lithium aluminum hydride (space group I41/a) (uniaxial [001] strain of +2%) was studied in PBE+D3(BJ), where its hole effective mass (harmonic mean over directions) equals 4.394 mₑ. Within r2SCAN, SnPdAg2 (space group P3m1) (at 8 gigapascals) is found to have a unit-cell parameter a of 3.001 angstrom, a lattice parameter c of 26.75 angstrom, a mass per unit volume of 10.52 g/cm³, a mean nearest-neighbour (NN) spacing of 2.765 angstrom and a first-shell ⟨d⟩ at the Pd site of 2.848 angstrom. germanium nitride (space group P31c) (biaxially strained by -2.4% in the (0001) plane) was studied in PBE, where its εzz (z normal to the (0001) plane) equals 1.575 %. InBP2 (space group P3m1) was studied in PET-MAD-S 1.6 (machine-learned potential), where its average volume per atom equals 18 A^3/atom. Within rev-vdW-DF2, WMo3Te8 (space group Imm2) (+1% uniaxial strain along [001]) is found to have a strain energy of 0.885 meV atom⁻¹ and a tension-positive uniaxial stress of 1.157 GPa. As measured, unstrained AgCl (Fm-3m) has a static permittivity of 12.3 (at 2 MHz). rock-salt silver chloride (space group Fm-3m) (biaxially strained by -3% in the (111) plane) was studied in PBEsol, where its low-frequency dielectric constant equals 12. Within PBE, titanium orthosilicate (space group P-6m2) (uniaxial [11-20] strain of +1%) is found to have an orientationally averaged electronic relative permittivity εr,∞ of 2.596 and a mean long-wavelength refractive index of 1.611. Ba5MoV4O15 (space group Cmmm) was studied in PBE+U, where its formation energy from the elements equals -2.8 eV/atom. Within PBE, CoNiF4 (space group Cmmm) is found to have an average volume per atom of 12 A^3/atom. Within PET-OMat-S (machine-learned potential), LaB2 (space group I4/mmm) (remark: without LO-TO splitting) is found to have an ω_max(Γ) of 1117 1/cm. Within PBE, Ga2Si2O7 (space group Fd-3m) (at 6 gigapascals) is found to have a hole effective mass (harmonic mean over directions) of 1.457 mₑ. Within HSE06, a nanosheet of ZrSSe (remark: doubtful) is found to have a CBM depth below vacuum of 4.9 eV. HgK2As (space group P63/mmc) (biaxially strained by +2% in the (10-10) plane) was studied in PBE+D4, where its density of states within about 0.2 eV of the Fermi energy equals 0.650 states/eV per atom. Within PBE+U, TiNiKO4 (space group Pnma) is found to have a unit-cell parameter a of 9.426 angstrom, a lattice parameter b of 2.937 angstrom and a lattice parameter c of 12.88 angstrom. Within PET-OMAD-S (machine-learned potential), C2GeSi (space group C2/m) is found to have a formation energy from the elements of 0.4 eV/atom. Y3AlO6 (space group Cm) was studied in r²SCAN+D3(BJ)-ATM (remark: doubtful: it includes the strain energy of another functional's geometry), where its formation energy from the elements equals -3.6 eV/atom.